DFT results

| Formula | Space group | System | Functional | Remark | Step-induced dipole moment μ per edge repeat (μ > 0 lowers the work function) [D] |
|---|---|---|---|---|---|
| Co | Fm-3m | step along [010] on the (100) surface, unreconstructed, one layer high, from the vicinal (401) surface with terraces 6.9 Å wide | LDA on rescaled PBEsol geometries | such dipoles came out smaller than the few measured ones | 0.167 |